{"formula": "Li2CoNiAl4", "sg": "#123", "xc": "DFT (PBEsol)", "bulk modulus [GPa]": 82}
{"formula": "trizinc divanadate", "sg": "#212", "xc": "DFT (r2SCAN)", "bulk modulus [GPa]": 124, "measured": "Zn3V2O8 (Cmce): bulk modulus = 120 GPa (298 K, X-ray diffraction)"}
{"formula": "BaSc2Te4", "sg": "#62", "xc": "r2SCAN+rVV10", "bulk modulus [GPa]": 48}
{"formula": "CaMgHf2O6", "sg": "#26", "xc": "DFT (r2SCAN)", "bulk modulus [GPa]": 170}
{"formula": "Ba3Zr3O8", "sg": "#123", "xc": "DFT (r2SCAN)", "bulk modulus [GPa]": 126}
{"formula": "sodium bismuth disulfide", "sg": "#43", "xc": "DFT (r2SCAN)", "bulk modulus [GPa]": 31}
{"formula": "Hf2Ni3Pd3", "sg": "P3m1", "xc": "DFT (r2SCAN)", "bulk modulus [GPa]": 197}
{"formula": "La11AgAl6B60", "sg": "P4/mmm", "xc": "DFT (PBEsol)", "bulk modulus [GPa]": 156}